First-principles data

a-InGaZnO4 (cooling rate 270 K/ps), Zn atom (bonded to 4 O at 1.96 to 2.07 Å), non-defective cell, melt-quench realization 5 by LAK on r2SCAN geometries (remark: such values missed their lab check; a learned potential made the glass; the sign means little, as η is near 1) => ⁶⁷Zn quadrupole coupling constant (C_Q) 14.7 MHz